Computed values

| Crystal | System | Functional | Remark | Energy relative to the mean of the two neighbouring charge states (positive if this form is never stable) [eV] |
|---|---|---|---|---|
| a-InGaZnO4 | O vacancy (charge +1; the missing O was bonded to 1 In, 1 Ga and 1 Zn; nearest metals Ga at 1.8 Å, In at 2.1 Å, Zn at 2.7 Å, Zn at 3.0 Å and Ga at 3.4 Å) | HSE06 | not checked against measurements; a learned potential made the glass | 1.32 |